First-principles data

According to r²SCAN+rVV10, one Pd atom on a free-standing trigonal-prismatic (1H) WSe$_{2}$ monolayer with two adjacent Se top-bottom pairs missing (where it lands) has a net atomic charge of Pd from Bader analysis of -0.23 e, a Hirshfeld magnetic moment of Pd of 0.00 μB, a net magnetic moment (spin) of 0 μB and a nearest-neighbor Pd–W distance of 2.62 Å.

According to DFT-r2SCAN, substitutional Pd on the Cu site at the maximum of the generalized stacking fault energy (GSFE) curve for 1/2[1-10] slip on the (110) plane in cubic copper (Fm-3m) has a net atomic charge of Pd from Bader analysis, site nearest the fault plane of -0.38 e, a shortest interatomic distance from Pd at the site adjacent to the fault plane (closest site) of 2.41 Å, a Bader charge of Pd far from the fault of -0.42 e, a d$_{NN}$(Pd) far from the fault of 2.57 Å and a relaxation volume at a bulk-like site far from the fault plane of 4.0 Å3.

According to rev-vdW-DF2, one Pd atom on free-standing pristine monolayer 1H-NbS2 (where it lands) has a net atomic charge of Pd from Bader analysis of 0.26 e, a Hirshfeld magnetic moment of Pd of 0.00 μB, a net magnetic moment (spin) of 0 μB, a nearest-neighbor Pd–S distance of 2.37 Å and a nearest-neighbor Pd–Nb distance of 2.82 Å.

At the DFT-r2SCAN level, Pd on Ta's site in amorphous Ta2N (mean over sites) (remark: a learned potential made the glass) shows a net atomic charge of Pd from Bader analysis of -0.51 e, an atomic volume of Pd from Bader analysis of 17.6 Å3, an on-site magnetic moment of Pd of 0.0 μB and a d$_{NN}$ of Pd of 2.19 Å.